| crystal | space group | case | method | remark | result |
|---|---|---|---|---|---|
| ordered Hf0.5Zr0.5O2 | No. 7 | Pt atom occupying a Hf lattice site (Pt_{Hf}), polar orthorhombic phase, Hf and Zr in alternate (001) planes, charge +1, spin 1/2, about C1 symmetry, nucleus: Hf with 7 O at 2.01 to 2.43 Å, 2.43 Å from the atom with the most spin | DD-PBE0 on HSE06 geometries | - | spin-up minus spin-down electron count in the atom's Voronoi cell -0.004 electrons |
| ordered Mg0.75Cd0.25Te | No. 215 | S atom occupying a Te lattice site (S_{Te}), ordered alloy | HSE | - | single stable charge state of the dopant 0.00 e |
| amorphous In-Zn-O with In:Zn = 1:5 | - | O atom (bonded to 4 Zn; to 5 Zn without the defect; 3.51 Å from the defect) at interstitial H (charge +1; as a hydroxyl; nearest metals Zn at 2.4 Å, Zn at 2.6 Å, Zn at 2.6 Å, Zn at 2.8 Å and Zn at 2.9 Å) | r²SCAN | not checked against measurements; a learned potential made the glass; includes a lasting rearrangement of the glass; without the cell's charged background, about 0.2 eV higher per unit of positive charge; with the core hole its sign may differ | ΔEB(O 1s, initial state) with respect to the pristine-film O average -0.11 eV; O 1s BE shift (initial state only, same atom, defective minus pristine) -0.31 eV |
| amorphous In-Ga-Zn-O (In:Ga:Zn = 5:1:6) | - | O atom (bonded to 1 In and 3 Zn; 3.81 Å from the defect) at interstitial H (charge +1; as a hydroxyl; nearest metals Zn at 2.4 Å, Zn at 2.4 Å, In at 2.6 Å, Ga at 2.7 Å and In at 2.9 Å) | HSE06 on r2SCAN geometries | such values missed their lab check; a learned potential made the glass | ¹⁷O quadrupole coupling constant (C_Q) 1.93 MHz |